{"formula": "Al2RhRu3Ti2", "sg": "#119", "xc": "HSE06", "ΔEf [eV per atom]": -1.1}
{"formula": "HfRb2I6", "sg": "#148", "xc": "PBEsol", "remark": "doubtful: it includes the strain energy of another functional's geometry", "ΔEf [eV per atom]": -1.4}
{"formula": "ZrCaP2O8", "sg": "#164", "xc": "r²SCAN", "ΔEf [eV per atom]": -3.0}
{"formula": "PtCaH2", "sg": "#166", "xc": "RPA@r²SCAN", "ΔEf [eV per atom]": -0.6}
{"formula": "SrBa2SeO6", "sg": "#225", "xc": "r²SCAN+D4", "ΔEf [eV per atom]": -2.4}
{"formula": "KTaF6", "sg": "Fm-3m", "xc": "PBEsol+D3(BJ)-ATM", "ΔEf [eV per atom]": -3.2}
{"formula": "KBC", "sg": "P-6m2", "xc": "HSE06", "ΔEf [eV per atom]": 0.3}
{"formula": "YNbO4", "sg": "Cmcm", "xc": "PBEsol", "ΔEf [eV per atom]": -3.1}